DFT results

DFT (PBEsol) run on ordered Ta0.5Nb0.5C (P4/mmm), biaxial ε∥ = -1%, (110) plane finished: lattice strain perpendicular to the (110) planes = 0.354 %
DFT (PBEsol) run on Ba3Mo2O7 (I4/mmm), -1% biaxial strain in the (110) plane finished: lattice strain perpendicular to the (110) planes = 0.776 %